DFT results

Crystal, Space group, Theory, Formation energy per atom [eV/atom]
RhSc8Sn2, Immm, r2SCAN, -0.51
BaCa4Pd2, Ima2, r2SCAN, -0.39
LuO6PuRa2, Fm-3m, r2SCAN, -3.31
Au12CrPd3, P4/mmm, r2SCAN, -0.08